Calculated properties

formula & symmetry & case & method & calculated band gap [eV] \\
\hline
CoPt2 & P-62m & (10-10) surface, 18.9 Å film & HISS & 0.00 \\